Calculated properties

Crystal & Symmetry & Method & Remark & Mixing energy relative to KLaSn2O6 and NaLaSn2O6 in the P4/mmm structure [meV per atom] \\
\hline
KNaLa2Sn4O12 & I4/mmm & GGA-PBEsol & doubtful: the cell and its end members may not have kept one structure & 0.255 \\